First-principles data

Y2Zr2N3 (yttrium zirconium nitride) [P-1, No. 2], neutral zirconium antisite on the yttrium site, 35-atom supercell | BEEF-vdW | near-Fermi-level density of states (DOS, window half-width ≈ 0.4 eV) 0.386 states/eV per atom